Calculated properties

When the point defect Ga_i in Cd5ZnO6 (C2/m) is calculated with r²SCAN (remark: sensitive to the k-mesh, may include the filling of a band, with the framework broken), the binding energy of one added Ga atom is -1.88 eV.
We ran r²SCAN on the point defect Ga_i in HfTi2C2 (R-3m) and found that its binding energy of one added Ga atom is -0.12 eV, its volume that one added Ga atom takes up is 16.5 Å³ and its change of the cell's net moment with one Ga atom added is 2.21 μB.
We ran r²SCAN on the point defect Ga_i in alpha-WSi2 (remark: with the framework broken) and found that its binding energy of one added Ga atom is -6.38 eV.
We ran r²SCAN on the point defect Ga_i in TiW7 (Im-3m) and found that its binding energy of one added Ga atom is -7.43 eV, its volume that one added Ga atom takes up is 21.3 Å³ and its change of the cell's net moment with one Ga atom added is 0.00 μB.
When the point defect Ga_i in Cd2TeSe (P-4m2) is calculated with r2SCAN+rVV10, the binding energy of one added Ga atom is -1.91 eV, the volume that one added Ga atom takes up is 23.7 Å³ and the change of the cell's net moment with one Ga atom added is 0.00 μB.
When the point defect Ga_i in Ti2InN (P63/mmc) is calculated with r²SCAN, the binding energy of one added Ga atom is -4.55 eV, the volume that one added Ga atom takes up is 24.3 Å³ and the change of the cell's net moment with one Ga atom added is 0.00 μB.
When the point defect Ga_i in Fe7InN2 (Fm-3m) is calculated with r²SCAN (remark: with one Fe atom pushed out of its site, with the framework broken), the binding energy of one added Ga atom is -2.26 eV.
We ran r²SCAN on the point defect Ga_i in HfZr3N (Pmn21) and found that its binding energy of one added Ga atom is -1.07 eV, its volume that one added Ga atom takes up is 22.0 Å³ and its change of the cell's net moment with one Ga atom added is 0.00 μB.